Simulation summary

potassium metatantalate (Pm-3m), cubic perovskite, [111] uniaxial-stress tensile loading, transverse and shear stresses relaxed
functional: r2SCAN
remark: run without spin, though a magnetic state lies lower at the highest stress; past the first instability in r2SCAN
distance between the K-O neighbours that the load stretches most (at 1% tensile strain): 2.838 Å
distance between the K-O neighbours that the load stretches most (at 2.5% tensile strain): 2.862 Å
distance between the K-O neighbours that the load stretches most (at 5% tensile strain): 2.904 Å
distance between the K-O neighbours that the load stretches most (at 7.5% tensile strain): 2.947 Å
distance between the K-O neighbours that the load stretches most (at 10% tensile strain): 2.990 Å
distance between the K-O neighbours that the load stretches most (at 12.5% tensile strain): 3.035 Å